formula, symmetry, method, mean distance from the Zr site to its first shell of neighbours [Å]
Zr2P3I3, Pm, r²SCAN+D3(BJ), 2.563
ZrSi5C3Ge3, Pm, DFT (PBEsol), 2.326